Simulation summary

Q: What does TASK give for an O vacancy decorated with NH near the interface of amorphous Al₂O₃ on amorphous In₃GaZn₂O₈ (0.4 Å into the amorphous In3GaZn2O8 from interface 1) (remark: one site in one model; a metastable level in HSE06; the glass itself may hold the carrier; includes a wider rearrangement of the stack; the same calculation in HSE06 missed its lab check)?
A: The +3/+2 CTL referenced to the VBM of amorphous In₃GaZn₂O₈ is 0.48 eV.

Q: What does HISS give for N-decorated O vacancy near the interface of amorphous HfO₂ on amorphous In₃GaZn₂O₈ (6.4 Å into the amorphous In3GaZn2O8 from interface 1) (remark: one site in one model; the glass itself may hold the carrier; includes a wider rearrangement of the stack; the same calculation in HSE06 missed its lab check)?
A: The +2/0 CTL referenced to the VBM of amorphous In₃GaZn₂O₈ is 2.48 eV and the +2/-1 CTL referenced to the VBM of amorphous In₃GaZn₂O₈ is 2.45 eV.